A (100) surface slab of silver aluminate (film thickness ~11 Å) was studied in MS0, where its ionization potential (IP) equals 5.34 eV.
Within r2SCAN, the point defect Ru_{Al} in D0c Pt3Al (1/8 substitution) is found to have a density of electronic states g(E) within roughly 0.4 eV on either side of the Fermi level of 0.598 states/eV per atom, a spin polarisation in the vicinity of the Fermi level of 7.67 %, a M_tot per cell of 4.482 μB and a maximum local spin moment of 2.379 μB.
The point defect In_{Ge} (next to 1 Ge and 3 P) in monoclinic Ge3AsP2 [C2/m] (1/18 substitution) was studied in rVV10, where its substitutional energy equals 0.31 eV.
Within r2SCAN, tetragonal Au2Zn2In [P4/mbm] is found to have a density of electronic states g(E) within roughly 0.2 eV on either side of the Fermi level of 0.270 states/eV per atom.
Hf substituting for Pb in PbSe2 [I4/mcm] (1 in 8) was studied in r2SCAN (remark: doubtful), where its substitutional energy equals -0.91 eV.
A (1 1 0) slab of triclinic La3AuS6 [P-1] (thickness t = 10.7 Å) was studied in PBEsol+D3 (remark: doubtful: the cells may differ in a second way, such as a distortion that only some of them made, so their differences needn't come from the stated change), where its ionization potential (IP) equals 5.21 eV.
Within rev-vdW-DF2, a (10-10) slab of rhombohedral ZrPd4Al3 [R-3m] (thickness t = 6.3 Å) is found to have a density of electronic states g(E) within roughly 0.2 eV on either side of the Fermi level of 0.565 states/eV per atom.
Within optPBE-vdW, a (1 1 0) slab of tetragonal PtNi5 [P4/mmm] (thickness t = 7.3 Å) (remark: doubtful: it includes the strain energy of another functional's geometry) is found to have a surface energy σ of 2.10 J/m2.
Within PET-OMat-S (machine-learned potential), the neutral point defect Cd_{i} in trigonal ordered Cd0.875Zn0.125S0.625Se0.375 [P3m1] (48-atom supercell, elemental reference states) is found to have a defect formation enthalpy ΔHf of 1.74 eV.
HfPd2Cu [Pmmn] was studied in r2SCAN+SOC, where its density of electronic states g(E) within roughly 0.4 eV on either side of the Fermi level equals 0.391 states/eV per atom.
Sr2Au6Ge3 [P31m] was studied in HSE06, where its density of electronic states g(E) within roughly 0.4 eV on either side of the Fermi level equals 0.347 states/eV per atom.
Within r2SCAN, a (1 0 0) slab of tetragonal RhCo2Ni [I4/mmm] (thickness t = 3.6 Å) is found to have a net magnetic moment μ of 1.52 μB/atom.